Simulation summary

Formula, Symmetry, Functional, E_form [eV atom⁻¹]
CoNi3Cu2Sn2, Fmmm, r2SCAN meta-GGA, 0.00